Relaxed structures from a DFT study of C2H5 adsorbed on Mo(110) precovered with 10.7 O per nm²

They can include metastable forms and reference structures, such as a clean host or a free molecule. Learned potentials proposed many of the starting structures, and made any amorphous part.

A slab (C2H5Mo64O12), relaxed in rev-vdW-DF2 with the first 32 atoms held:
83
Lattice="10.9074 0 0 -3.6358 10.2836 0 0 0 25" pbc="T T F"
Mo 0 0 6
Mo 2.727 0 6
Mo 5.454 0 6
Mo 8.181 0 6
Mo -0.909 2.571 6
Mo 1.818 2.571 6
Mo 4.545 2.571 6
Mo 7.272 2.571 6
Mo -1.818 5.142 6
Mo 0.909 5.142 6
Mo 3.636 5.142 6
Mo 6.363 5.142 6
Mo -2.727 7.713 6
Mo 0 7.713 6
Mo 2.727 7.713 6
Mo 5.454 7.713 6
Mo 0.909 1.285 8.226
Mo 3.636 1.285 8.226
Mo 6.363 1.285 8.226
Mo 9.089 1.285 8.226
Mo 0 3.856 8.226
Mo 2.727 3.856 8.226
Mo 5.454 3.856 8.226
Mo 8.181 3.856 8.226
Mo -0.909 6.427 8.226
Mo 1.818 6.427 8.226
Mo 4.545 6.427 8.226
Mo 7.272 6.427 8.226
Mo -1.818 8.998 8.226
Mo 0.909 8.998 8.226
Mo 3.636 8.998 8.226
Mo 6.363 8.998 8.226
Mo 4.59 2.566 10.434
Mo 0.992 5.153 10.443
Mo -2.723 7.708 10.439
Mo 5.466 7.707 10.443
Mo 2.691 -0.001 10.453
Mo 8.142 -0.001 10.5
Mo 10.886 0.008 10.529
Mo -0.866 2.532 10.51
Mo 1.869 2.547 10.493
Mo 7.3 2.55 10.465
Mo -1.743 5.146 10.461
Mo 3.708 5.15 10.459
Mo 6.426 5.141 10.464
Mo 0.027 7.709 10.454
Mo 2.751 7.72 10.461
Mo 1.747 10.274 10.459
Mo -1.831 8.834 12.641
Mo 0.885 8.908 12.65
Mo 3.534 8.937 12.621
Mo 5.989 1.232 12.662
Mo 3.156 3.849 12.658
Mo 0.399 3.889 12.651
Mo 5.841 3.879 12.67
Mo 8.559 3.892 12.666
Mo -0.792 6.355 12.67
Mo 1.913 6.393 12.739
Mo 4.658 6.386 12.729
Mo 7.393 6.38 12.718
Mo 6.283 8.893 12.678
Mo 3.219 1.202 12.777
Mo 8.666 1.249 12.835
Mo 0.447 1.284 12.967
O 4.548 2.463 13.659
O 7.276 2.514 13.685
O -0.926 2.703 13.738
O 1.773 2.694 13.722
O 1.897 0.164 13.851
O 9.954 0.206 13.935
O 3.267 5.434 13.911
O 6.009 5.449 13.925
O 0.525 5.481 13.926
O 8.766 5.492 13.914
O 7.672 8.032 13.874
O 4.849 8.069 13.874
C 2.014 8.213 14.495
H 0.06 9.341 14.495
H 2.161 7.169 14.845
H 2.942 8.732 14.816
C 0.809 8.824 15.186
H 0.195 8.072 15.7
H 1.087 9.634 15.875

A slab (C2H5Mo64O12), relaxed in rev-vdW-DF2 with the first 32 atoms held:
83
Lattice="10.9074 0 0 -3.6358 10.2836 0 0 0 25" pbc="T T F"
Mo 0 0 6
Mo 2.727 0 6
Mo 5.454 0 6
Mo 8.181 0 6
Mo -0.909 2.571 6
Mo 1.818 2.571 6
Mo 4.545 2.571 6
Mo 7.272 2.571 6
Mo -1.818 5.142 6
Mo 0.909 5.142 6
Mo 3.636 5.142 6
Mo 6.363 5.142 6
Mo -2.727 7.713 6
Mo 0 7.713 6
Mo 2.727 7.713 6
Mo 5.454 7.713 6
Mo 0.909 1.285 8.226
Mo 3.636 1.285 8.226
Mo 6.363 1.285 8.226
Mo 9.089 1.285 8.226
Mo 0 3.856 8.226
Mo 2.727 3.856 8.226
Mo 5.454 3.856 8.226
Mo 8.181 3.856 8.226
Mo -0.909 6.427 8.226
Mo 1.818 6.427 8.226
Mo 4.545 6.427 8.226
Mo 7.272 6.427 8.226
Mo -1.818 8.998 8.226
Mo 0.909 8.998 8.226
Mo 3.636 8.998 8.226
Mo 6.363 8.998 8.226
Mo -2.71 7.691 10.443
Mo 2.741 7.701 10.444
Mo -0.873 10.257 10.435
Mo -0.872 2.538 10.479
Mo 1.851 2.539 10.499
Mo 7.3 2.548 10.486
Mo 4.571 2.559 10.457
Mo -1.796 5.127 10.478
Mo 0.933 5.13 10.477
Mo 3.646 5.138 10.48
Mo 6.371 5.134 10.478
Mo 0.021 7.711 10.476
Mo 5.466 7.706 10.484
Mo -3.597 10.254 10.457
Mo 1.832 10.256 10.464
Mo 4.568 10.264 10.462
Mo 6.499 1.287 12.645
Mo 0.982 8.937 12.636
Mo 6.431 8.915 12.648
Mo 1.066 1.192 12.661
Mo 9.293 1.198 12.743
Mo 3.857 1.265 12.698
Mo 0.104 3.76 12.729
Mo 2.85 3.807 12.721
Mo 5.562 3.831 12.726
Mo 8.295 3.777 12.727
Mo -0.893 6.307 12.652
Mo 7.313 6.322 12.71
Mo 1.804 6.415 12.731
Mo 4.548 6.393 12.744
Mo -1.783 8.893 12.706
Mo 3.639 8.997 12.719
O 2.487 0.191 13.806
O 7.817 0.351 13.858
O 1.427 2.783 13.863
O 9.629 2.809 13.912
O 4.165 2.853 13.909
O 6.866 2.857 13.891
O 0.414 5.438 13.888
O 8.643 5.432 13.901
O 3.125 5.45 13.903
O 5.886 5.46 13.919
O 7.745 8.024 13.876
O 5.018 8.084 13.852
C 1.996 8.252 14.56
H 3.024 8.568 14.849
H 1.995 7.183 14.869
H -0.025 8.686 15.349
H 1.085 10.086 15.389
C 1.023 8.992 15.496
H 1.275 8.756 16.544

A slab (C2H5Mo64O12), relaxed in rev-vdW-DF2 with the first 32 atoms held:
83
Lattice="10.9074 0 0 -3.6358 10.2836 0 0 0 25" pbc="T T F"
Mo 0 0 6
Mo 2.727 0 6
Mo 5.454 0 6
Mo 8.181 0 6
Mo -0.909 2.571 6
Mo 1.818 2.571 6
Mo 4.545 2.571 6
Mo 7.272 2.571 6
Mo -1.818 5.142 6
Mo 0.909 5.142 6
Mo 3.636 5.142 6
Mo 6.363 5.142 6
Mo -2.727 7.713 6
Mo 0 7.713 6
Mo 2.727 7.713 6
Mo 5.454 7.713 6
Mo 0.909 1.285 8.226
Mo 3.636 1.285 8.226
Mo 6.363 1.285 8.226
Mo 9.089 1.285 8.226
Mo 0 3.856 8.226
Mo 2.727 3.856 8.226
Mo 5.454 3.856 8.226
Mo 8.181 3.856 8.226
Mo -0.909 6.427 8.226
Mo 1.818 6.427 8.226
Mo 4.545 6.427 8.226
Mo 7.272 6.427 8.226
Mo -1.818 8.998 8.226
Mo 0.909 8.998 8.226
Mo 3.636 8.998 8.226
Mo 6.363 8.998 8.226
Mo -0.012 7.723 10.443
Mo 2.736 7.707 10.443
Mo 8.169 7.709 10.435
Mo -3.604 10.243 10.444
Mo 7.328 2.543 10.489
Mo -0.848 2.553 10.486
Mo 1.863 2.561 10.469
Mo 4.573 2.568 10.465
Mo -1.797 5.139 10.49
Mo 0.927 5.15 10.479
Mo 3.642 5.142 10.457
Mo 6.373 5.135 10.47
Mo 5.434 7.706 10.457
Mo -0.899 10.261 10.473
Mo 1.825 10.256 10.494
Mo 4.599 10.252 10.479
Mo 6.532 1.29 12.63
Mo 7.231 6.332 12.636
Mo 9.394 1.212 12.719
Mo 1.164 1.354 12.675
Mo 0.098 3.776 12.739
Mo 2.845 3.827 12.71
Mo 5.566 3.841 12.719
Mo 8.284 3.755 12.737
Mo -0.993 6.392 12.665
Mo 1.735 6.374 12.651
Mo 4.472 6.373 12.723
Mo 6.32 8.775 12.722
Mo -1.898 8.941 12.663
Mo 0.925 8.953 12.653
Mo 3.918 1.337 12.799
Mo 3.518 8.956 12.766
O -0.52 10.033 13.748
O -3.488 10.176 13.705
O 7.877 0.358 13.787
O 9.613 2.836 13.93
O 1.45 2.871 13.933
O 4.169 2.901 13.945
O 6.855 2.854 13.898
O 0.34 5.484 13.855
O 3.036 5.498 13.904
O 5.861 5.487 13.89
O 8.554 5.459 13.864
O 4.943 8.007 13.91
H 1.107 8.3 14.683
C 2.166 8.703 14.674
H 2.727 7.821 15.025
H 5.364 0.457 15.389
C 2.242 9.821 15.713
H 3.286 10.085 15.925
H 1.768 9.5 16.654

A slab (C2H5Mo64O12), relaxed in rev-vdW-DF2 with the first 32 atoms held:
83
Lattice="10.9074 0 0 -3.6358 10.2836 0 0 0 25" pbc="T T F"
Mo 0 0 6
Mo 2.727 0 6
Mo 5.454 0 6
Mo 8.181 0 6
Mo -0.909 2.571 6
Mo 1.818 2.571 6
Mo 4.545 2.571 6
Mo 7.272 2.571 6
Mo -1.818 5.142 6
Mo 0.909 5.142 6
Mo 3.636 5.142 6
Mo 6.363 5.142 6
Mo -2.727 7.713 6
Mo 0 7.713 6
Mo 2.727 7.713 6
Mo 5.454 7.713 6
Mo 0.909 1.285 8.226
Mo 3.636 1.285 8.226
Mo 6.363 1.285 8.226
Mo 9.089 1.285 8.226
Mo 0 3.856 8.226
Mo 2.727 3.856 8.226
Mo 5.454 3.856 8.226
Mo 8.181 3.856 8.226
Mo -0.909 6.427 8.226
Mo 1.818 6.427 8.226
Mo 4.545 6.427 8.226
Mo 7.272 6.427 8.226
Mo -1.818 8.998 8.226
Mo 0.909 8.998 8.226
Mo 3.636 8.998 8.226
Mo 6.363 8.998 8.226
Mo -1.774 5.128 10.431
Mo 0.928 5.154 10.425
Mo 0.038 7.735 10.448
Mo 0.009 0 10.488
Mo 5.45 0.003 10.476
Mo 7.28 2.543 10.477
Mo -0.908 2.586 10.452
Mo 1.812 2.563 10.484
Mo 4.553 2.554 10.473
Mo 3.641 5.119 10.488
Mo 6.419 5.098 10.484
Mo -2.681 7.688 10.483
Mo 2.741 7.712 10.456
Mo 5.489 7.676 10.492
Mo -0.888 10.281 10.467
Mo 4.556 10.267 10.459
Mo 0.89 1.292 12.618
Mo -0.038 3.94 12.627
Mo 4.718 6.385 12.641
Mo -0.655 6.512 12.608
Mo 6.38 1.157 12.718
Mo 8.136 3.599 12.679
Mo 2.719 3.907 12.651
Mo 7.545 6.241 12.718
Mo 3.67 8.895 12.722
Mo 6.419 8.861 12.665
Mo -1.806 8.996 12.749
Mo 0.996 8.976 12.724
Mo 9.089 1.036 12.765
Mo 3.607 1.285 12.752
Mo 5.46 3.801 12.756
Mo 1.952 6.368 12.767
O -0.536 2.272 13.749
O -1.708 5.06 13.67
O 7.736 0.224 13.94
O 4.929 0.339 13.927
O 2.125 0.393 13.893
O 6.801 2.816 13.921
O 4.002 2.967 13.882
O 5.994 5.445 13.856
O -0.439 8.039 13.907
O 2.314 7.987 13.94
O 5.04 7.973 13.874
O 7.728 7.964 13.869
C 2.198 5.151 14.688
H 1.895 4.081 14.821
H 1.245 5.688 14.919
H 4.169 4.897 15.598
C 3.263 5.504 15.725
H 3.542 6.566 15.667
H 2.88 5.314 16.74

A slab (C2H5Mo64O12), relaxed in rev-vdW-DF2 with the first 32 atoms held:
83
Lattice="10.9074 0 0 -3.6358 10.2836 0 0 0 25" pbc="T T F"
Mo 0 0 6
Mo 2.727 0 6
Mo 5.454 0 6
Mo 8.181 0 6
Mo -0.909 2.571 6
Mo 1.818 2.571 6
Mo 4.545 2.571 6
Mo 7.272 2.571 6
Mo -1.818 5.142 6
Mo 0.909 5.142 6
Mo 3.636 5.142 6
Mo 6.363 5.142 6
Mo -2.727 7.713 6
Mo 0 7.713 6
Mo 2.727 7.713 6
Mo 5.454 7.713 6
Mo 0.909 1.285 8.226
Mo 3.636 1.285 8.226
Mo 6.363 1.285 8.226
Mo 9.089 1.285 8.226
Mo 0 3.856 8.226
Mo 2.727 3.856 8.226
Mo 5.454 3.856 8.226
Mo 8.181 3.856 8.226
Mo -0.909 6.427 8.226
Mo 1.818 6.427 8.226
Mo 4.545 6.427 8.226
Mo 7.272 6.427 8.226
Mo -1.818 8.998 8.226
Mo 0.909 8.998 8.226
Mo 3.636 8.998 8.226
Mo 6.363 8.998 8.226
Mo -2.717 7.707 10.429
Mo 2.723 7.718 10.447
Mo 4.508 10.258 10.415
Mo 2.716 0.002 10.462
Mo 5.403 0.018 10.55
Mo -0.865 2.529 10.467
Mo 1.866 2.54 10.494
Mo 7.294 2.543 10.518
Mo 4.603 2.572 10.462
Mo -1.747 5.12 10.482
Mo 0.974 5.137 10.452
Mo 3.692 5.158 10.452
Mo 6.425 5.157 10.451
Mo 0.033 7.708 10.46
Mo 5.461 7.71 10.47
Mo -3.631 10.272 10.473
Mo 8.898 1.024 12.621
Mo -1.846 8.812 12.631
Mo 6.302 8.9 12.644
Mo 0.353 3.844 12.654
Mo 8.495 3.755 12.725
Mo 3.099 3.865 12.655
Mo 5.783 3.984 12.672
Mo -0.829 6.316 12.661
Mo 1.871 6.41 12.733
Mo 4.605 6.427 12.729
Mo 7.393 6.353 12.705
Mo 0.872 8.909 12.677
Mo 3.527 8.96 12.694
Mo 0.514 1.238 12.838
Mo 3.281 1.206 12.785
Mo 6.001 1.381 12.944
O 4.501 2.525 13.703
O 9.965 2.495 13.695
O 1.743 2.725 13.731
O 1.926 0.155 13.825
O 7.443 0.371 13.843
O 7.02 2.973 13.877
O 0.498 5.436 13.906
O 8.738 5.428 13.893
O 3.222 5.452 13.902
O 5.959 5.545 13.939
O 7.648 8.043 13.866
O 4.929 8.122 13.881
C 1.969 8.15 14.533
H 0.059 9.361 14.527
H 2.01 7.095 14.872
H 2.934 8.567 14.879
C 0.812 8.857 15.219
H 0.181 8.161 15.79
H 1.147 9.686 15.858

A slab (Mo64O12), relaxed in rev-vdW-DF2 with the first 32 atoms held:
76
Lattice="10.9074 0 0 -3.6358 10.2836 0 0 0 25" pbc="T T F"
Mo 0 0 6
Mo 2.727 0 6
Mo 5.454 0 6
Mo 8.181 0 6
Mo -0.909 2.571 6
Mo 1.818 2.571 6
Mo 4.545 2.571 6
Mo 7.272 2.571 6
Mo -1.818 5.142 6
Mo 0.909 5.142 6
Mo 3.636 5.142 6
Mo 6.363 5.142 6
Mo -2.727 7.713 6
Mo 0 7.713 6
Mo 2.727 7.713 6
Mo 5.454 7.713 6
Mo 0.909 1.285 8.226
Mo 3.636 1.285 8.226
Mo 6.363 1.285 8.226
Mo 9.089 1.285 8.226
Mo 0 3.856 8.226
Mo 2.727 3.856 8.226
Mo 5.454 3.856 8.226
Mo 8.181 3.856 8.226
Mo -0.909 6.427 8.226
Mo 1.818 6.427 8.226
Mo 4.545 6.427 8.226
Mo 7.272 6.427 8.226
Mo -1.818 8.998 8.226
Mo 0.909 8.998 8.226
Mo 3.636 8.998 8.226
Mo 6.363 8.998 8.226
Mo 2.753 7.692 10.418
Mo -0.877 10.269 10.447
Mo -0.871 2.53 10.492
Mo 1.857 2.54 10.491
Mo 4.554 2.567 10.475
Mo 7.3 2.555 10.484
Mo -1.796 5.127 10.479
Mo 0.931 5.136 10.486
Mo 3.652 5.138 10.478
Mo 6.372 5.139 10.473
Mo -2.717 7.708 10.457
Mo 0.009 7.717 10.46
Mo 5.467 7.702 10.482
Mo -3.599 10.24 10.454
Mo 1.81 10.273 10.456
Mo 4.552 10.264 10.473
Mo 1.05 1.194 12.625
Mo 6.459 1.315 12.641
Mo -0.919 6.309 12.642
Mo 0.949 8.936 12.557
Mo 9.294 1.191 12.745
Mo 0.109 3.75 12.74
Mo 2.838 3.817 12.712
Mo 8.294 3.786 12.734
Mo 5.578 3.886 12.721
Mo 7.29 6.323 12.71
Mo 1.779 6.407 12.678
Mo 6.412 8.927 12.653
Mo 3.637 9.032 12.665
Mo 3.91 1.332 12.821
Mo 4.498 6.439 12.76
Mo -1.816 8.855 12.759
O 7.789 0.364 13.828
O 4.952 8.121 13.85
O -0.442 9.979 13.75
O 1.439 2.72 13.856
O 9.624 2.809 13.916
O 4.174 2.922 13.939
O 6.863 2.883 13.885
O 0.41 5.444 13.859
O 8.629 5.434 13.901
O 3.079 5.497 13.891
O 5.856 5.503 13.932
O 7.71 8.024 13.9
